First-principles data

La6Cr6O17 (space group C2)
functional: the RPA on the spins' coupling (on r2SCAN+U's orbitals)
lead of parallel spins by the RPA: -193 meV per magnetic atom